Task: estimate the rev-vdW-DF2 result for the reaction of adsorbed Al(CH3)2 with adsorbed RhCl(CO)2 to form adsorbed Al(CH3)2Cl and Rh(CO)2 on Rh(211) (remark: this method missed its lab check; further bonds break past the saddle).
Answer: activation barrier from the separately adsorbed reactants 0.20 eV

Q: What does r²SCAN ΔSCF give for an In atom (neighbours O at 2.01, 2.05, 2.09, 2.18 and 2.37 Å; nearest metal Ga at 3.20 Å; 2.63 Å from the defect) at interstitial H (charge +1; as a hydroxyl; nearest metals Ga at 2.4 Å, Zn at 2.5 Å, In at 2.6 Å, In at 2.8 Å and Zn at 3.4 Å) in amorphous In-Ga-Zn oxide (In:Ga:Zn = 1:4:1) (remark: not checked against measurements; a learned potential made the glass; without the cell's charged background, about 0.2 eV higher per unit of positive charge)?
A: The core-level In 3d binding-energy shift (relative to its element's mean in the defect-free film) is 0.13 eV.

Task: estimate the RPBE//r²SCAN+rVV10 result for the ligand transfer O* + BF3 → O-BF2* + F*, which hands F to a top Y atom (originally bonded to 5 O) on bare (111) facet of bixbyite-structured Y2O3 (periodic surface cell, 1.94 nm² in area) (remark: not checked against measurements; the ligand ends on another atom).
Answer: reaction energy (from the separated reactants to the product) -2.17 eV

Q: What does harmonic transition-state theory on optB88-vdW//rev-vdW-DF2 give for (CH3)2NNH2(ads) → CH3N(CH2)NH2(ads) + H(ads) on Ru(0001) at a CO precoverage of 9.8 nm⁻² (slab area 1.02 × 10⁻¹⁴ cm² per cell) (remark: the same calculation in rev-vdW-DF2 missed its lab check on clean surfaces' barriers; the layer rearranges into a higher form than its reference, and a lower one may exist; any barrier to entering the layer is left out; may be too fast, as any rise to the separated fragments isn't counted)?
A: The log10 of the reaction probability per collision from the gas (300 °C, if the layer doesn't block it) is -0.5.

Q: What does rev-vdW-DF2 give for the band of the rock of CH3 bonded to Al (the higher in wavenumber of 2 such; one mode per cell) at the reacting site after the step AlMe2* → AlMe* + Me* (earlier: AlMe3 monomer dissociates at its bond to Me) on bare a-InGaZnO4 (computational cell 1.2 nm² in area) (remark: such values missed their lab check in r2SCAN+rVV10; one small patch, and a learned potential made the glass; the product may have lower forms)?
A: The harmonic wavenumber is 690 cm-1.

Task: estimate the r²SCAN+rVV10 result for the reaction Si-CH3 + HBr → Si-Br + CH4 of one molecule with one Si-CH3 bond in organosilicate glass (SiCOH) with one methyl group to three Si (modelled as Si30C10O55H30) (at one 1.83 Å bond picked for a low transition state, with the attacked Si bonded to 3 O and 1 C, and the leaving C to 3 H and 1 Si at angles of 110°, 110° and 112° to the bond, in the product) (remark: the glass is a bond-switching model).
Answer: distance from the attacked Si to the molecule's Br 2.20 Å

Q: What does rev-vdW-DF2 give for SiF3_ad on the Si termination of tetragonal WSi2(112) already bearing F adatoms at an areal density of 9.6 nm⁻² (slab area 1.24 × 10⁻¹⁴ cm² per cell) (remark: the surface itself rearranges; the layer rearranges into a higher form than its reference, and a lower one may exist; an adsorbed state may be short-lived; may include a further rebuilding of the surface)?
A: The shortest bond from adsorbate Si to surface Si is 2.36 Å and the F-Si bond length within the adsorbate is 1.59 Å.

Task: estimate the DD-RSH-CAM result for a substitutional Ge impurity at the Se site (Ge_Se) in ordered ZnSe0.25S0.75 (P-43m) (atomically ordered alloy).
Answer: transition level above valence band (+1/0) 1.53 eV, transition level below conduction band (+1/0) 2.18 eV, transition level above valence band (0/-1) 2.23 eV, transition level below conduction band (0/-1) 1.48 eV, transition level above valence band (-1/-2) 2.96 eV and transition level below conduction band (-1/-2) 0.75 eV

Q: What does rev-vdW-DF2 give for the band of the antisymmetric Mo-F stretch of F bonded to Mo (one mode per cell) at the reacting site before the step O-MoF5* + H2O → O-MoF4(OH)* + HF (earlier: MoF6 binds at O-H and loses F as HF) on hydroxylated (-111) surface of monoclinic HfO2 with 2.3 terminal OH/nm² and 2.3 bridging OH/nm² (computational cell 1.3 nm² in area) (remark: other bonds also changed, which the equation doesn't show)?
A: The mean length of the stretching bonds is 1.857 Å.

Task: estimate the LAK on r²SCAN geometries result for an O atom (bonded to 4 In; 2.53 Å from the defect) at an O vacancy holding two H (charge 0; as two H on metals; the missing O was bonded to 1 In and 3 Zn; nearest metals Zn at 1.8 Å, In at 1.8 Å, Zn at 2.2 Å, Zn at 2.7 Å and In at 3.2 Å) in amorphous InZnO_x (In/Zn = 1/2) (remark: such values missed their lab check; a learned potential made the glass).
Answer: quadrupole coupling C_Q of ¹⁷O -1.78 MHz

Task: estimate the LAK on r²SCAN geometries result for a Ga atom (bonded to 4 O; 3.34 Å from the defect) (the lower in coupling of 2 such) at an O vacancy (charge 0; the missing O was bonded to 3 Ga; nearest metals Ga at 1.4 Å, Ga at 1.5 Å, Ga at 2.3 Å, Ga at 3.3 Å and Ga at 3.3 Å) in amorphous-phase Ga2O3 (remark: such values missed their lab check; a learned potential made the glass).
Answer: quadrupole coupling C_Q of ⁷¹Ga -7.2 MHz

Q: What does r²SCAN on HSE06 geometries give for the La-Sc pair (La_Zr–Sc_Hf) in ordered Hf0.5Zr0.5O2 (Pc) (polar orthorhombic phase, Hf and Zr in alternate (001) planes, charge -1, spin 1/2, about C1 symmetry, nucleus: Sc with 7 O at 2.03 to 2.40 Å, part of the defect, 2.09 Å from the atom with the most spin) (remark: this charge is never the stable one)?
A: The net spin on the atom (in its Voronoi cell) is -0.009 electrons.

Q: What does DD-RSH-CAM give for Ar in an interstitial position (Ar_i) in ordered Ga0.75Al0.25P (P-43m) (atomically ordered alloy)?
A: The distance from the Ar atom to its nearest neighbour, Ga (charge +2) is 2.50 Å and the distance from the Ar atom to its nearest neighbour, Al (charge 0) is 2.45 Å.

Q: What does DFT (r2SCAN) give for a substitutional Ge impurity at the Si site (Ge_Si) in TiSi (Pnma) (element-rich limits at μi = μi(pure element) or where a vacancy formation energy reaches zero, other compounds neglected) (remark: not checked against measurements)?
A: The solution energy (Ti-rich, Ge from bulk Ge) is -1.21 eV and the solution energy (Si-rich, Ge from bulk Ge) is 0.40 eV.

Task: estimate the r²SCAN on HSE06 geometries result for the Al-P pair (Al_Si–P_Si) in zircon-type HfSiO4 (charge -1, spin 1/2, about C1 symmetry, nucleus: Al with 4 O at 1.72 to 1.73 Å, part of the defect, 3.75 Å from the atom with the most spin) (remark: this charge is never the stable one).
Answer: quadrupole coupling eQVzz/h of ²⁷Al -9.23 MHz and net spin on the atom (in its Voronoi cell) 0.000 electrons

Task: estimate the r²SCAN on PBEsol geometries result for disorder due to antisite defects in RuAl (Pm-3m) (chemical long-range order 0.75 (1 ordered, 0 random), spin-polarized from a ferromagnetic start) (remark: some moments ended antiparallel, which may not be the lowest order; this functional tends to overestimate metals' moments).
Answer: mean size of an atom's magnetic moment 0.08 μB and largest size of an atom's magnetic moment 1.54 μB